Crystal	System	Theory	Remark	Number of contacts per unit area between film Sc and electrode Mo atoms [per nm²]	Shortest Sc(film)–Mo(electrode) distance [Å]	Average Sc(film)–Mo(electrode) bond length [Å]
(0001)-oriented wurtzite Al0.67Sc0.33N between shorted (110)-oriented molybdenum electrodes	8 cation planes thick, ordered alloy with zigzag chains of the rarer cation, bcc Mo strained to fit the film, abrupt single-domain model, with W in place of the metal of the electrode's first plane at its top interface, polarized away from the top interface, at the interface that the polarization points toward	r2SCAN+rVV10	not checked against measurements	16.9	2.79	3.47